Computed values

compound  case  method  remark  result
vapor-phase exchange reaction of Sn(CH3)4 with SiH3N(CH3)2 yielding Sn(N(CH3)2)(CH3)3 and SiH3CH3  -  ωB97M-V//ωB97X-D3(BJ)  not checked against measurements  298 K activation enthalpy for the singlet channel measured from the separated-reactant asymptote 158.7 kJ mol⁻¹
unpassivated germanium (100) in the p(2×2) tilted-dimer structure  surface Ge atom (bonded to 3 Ge, and to F of the adsorbate; 0.5 Å below the adsorbate-free surface's top heavy atom; one of 2 alike) beside the adsorbed product of the step WF5* → WF4* + F* (earlier: WF6 dissociates at its bond to F), adsorbate coverage of 0.78 per nm²  HSE06 ΔSCF on r²SCAN+rVV10 geometries  its lab check passed, but had no case like this; a 3p hole stands in for the 3d one; the product may have lower forms; less sure, as electrons probably drifted into a level that the hole pulls down  Ge 3d5/2 core-level binding energy (CLBE, from the surface's pre-adsorption vacuum level, aligned to one measured peak) 34.23 eV; Ge 3d5/2 core-level shift with respect to the substrate line 0.41 eV
the gas-phase ligand exchange Ta(CH3)3Cl2 + SiH3N(CH3)2 → Ta(N(CH3)2)(CH3)2Cl2 + SiH3CH3  -  PW6B95-D3(BJ)//ωB97X-D3(BJ)  not checked against measurements  enthalpy change of the reaction at 298 K -78.4 kJ mol⁻¹
V_O near the amorphous-Al2O3/ZnO(11-20) interface  d = 5.5 Å from interface 1 into ZnO, NN: 4 Zn  HSE06  one site in one model; this method missed its lab check  Fermi-contact term A_iso for Zn-67, atom of highest spin density, q = +1 99.0 MHz